First-principles data

formula, space group, system, theory, remark, result
"NEt3 adsorbed on Co(0001), with a full layer of H in fcc hollows", -, "molecular adsorbate, areal density 1.19 nm⁻²", r²SCAN+rVV10, -, deformation energy of the surface 0.01 eV; deformation energy of the adsorbate 0.06 eV; interaction energy of the deformed adsorbate and surface -0.67 eV; nonlocal dispersion term of the adsorption energy -0.50 eV
additional molybdenum atom in the amorphous La2O3 matrix, -, "in the +3 charge state, mean over the most stable site of each cell", r2SCAN, a learned potential made the glass, Bader charge of Mo 1.86 e; net spin moment 3 μB
pentavanadium trisilicide, I4/mcm, -, rev-vdW-DF2, -, harmonic enthalpy of formation at 298 K -0.556 eV/atom
"H loss from SiHCl3* to give SiCl3* and H* on Si-terminated C49-TiSi2(021) (a axis shortest, b axis longest)", -, -, harmonic transition-state theory on RPBE//rev-vdW-DF2, "the reactant is unbound in this method, so this means little", log10 of the forward rate constant in s⁻¹ (200 °C) 6.9; log10 of the forward rate constant in s⁻¹ (300 °C) 7.8; log10 of the forward rate constant in s⁻¹ (400 °C) 8.4